Computed values

- AlB2-type TiB<sub>2</sub> (space group P6/mmm), +3.6% uniaxial strain along [11-20]: BLYP density of states within about 0.2 eV of the Fermi level 0.151 states/eV per atom, mean Fermi velocity 4.132 10⁵ m/s, energy relative to the unstrained cell 19.07 meV/atom, uniaxial stress, positive in tension 18.95 GPa
- V3CP (space group Cmcm): DFT (PBEsol) density of states within about 0.2 eV of the Fermi level 0.735 states/eV per atom
- Ba2 O1 Sr1 Tl1 (space group P4/mmm): LAK density of states within about 0.2 eV of the Fermi level 0.657 states/eV per atom
- Te2 V5 (space group I4/mmm), on the lattice of V5Se2: r2SCAN+SOC density of states within about 0.2 eV of the Fermi level 0.843 states/eV per atom
- Ta (space group Fm-3m): HSE06 hybrid DFT density of states within about 0.2 eV of the Fermi level 0.901 states/eV per atom, mean Fermi velocity 6.714 10⁵ m/s
- Ag1 Pd2 Sr2 (space group Immm): r2SCAN meta-GGA density of states within about 0.2 eV of the Fermi level 0.307 states/eV per atom, shear modulus (Hill average) 22.51 GPa, Young's modulus (Hill average) 59.92 GPa, Poisson's ratio (Hill average) 0.331, longitudinal speed of sound in a polycrystal 3.636 km/s, transverse speed of sound in a polycrystal 1.827 km/s
- Ag1 Cd1 Y1 (space group C2/m): AM05 density of states within about 0.2 eV of the Fermi level 0.619 states/eV per atom
- Ga1 Pt2 Sc3 (space group Immm), +0.5% biaxial strain in the (010) plane: SCAN+rVV10 density of states within about 0.2 eV of the Fermi level 0.514 states/eV per atom
- Cd1 Sr5 (space group P4/mmm): r2SCAN meta-GGA density of states within about 0.2 eV of the Fermi level 1.179 states/eV per atom
- As1 Ba1 Cl1 Pb1 (space group Pmm2), on the lattice of BaPbPCl: rVV10 density of states within about 0.2 eV of the Fermi level 0.325 states/eV per atom
- Hf4 S1 (space group Pm-3m): r2SCAN+rVV10 density of states within about 0.2 eV of the Fermi level 0.551 states/eV per atom
- Pt3Ni3GeSi2 (space group I-4m2), at 2 GPa: r2SCAN meta-GGA density of states within about 0.2 eV of the Fermi level 0.313 states/eV per atom
- Cu1 Ni1 (space group Pm-3m): optB86b-vdW density of states within about 0.2 eV of the Fermi level 1.604 states/eV per atom, mean Fermi velocity 1.855 10⁵ m/s, spin polarisation near the Fermi level -48.84 %, largest spin moment on one atom 0.203 μB
- HfTaV2O6 (space group R3): WC (remark: not the ground state) density of states within about 0.2 eV of the Fermi level 0.446 states/eV per atom, spin polarisation near the Fermi level 8.18 %, largest spin moment on one atom 2.120 μB
- Ge1 Mo3 Nb3 Pb1 (space group R3), +1% uniaxial strain along [0001]: HSE06 hybrid DFT density of states within about 0.2 eV of the Fermi level 0.327 states/eV per atom, energy relative to the unstrained cell 1.192 meV/atom, uniaxial stress, positive in tension 2.289 GPa
- C1 Hf2 Pt6 (space group Fm-3m): HSE06 hybrid DFT density of states within about 0.2 eV of the Fermi level 0.450 states/eV per atom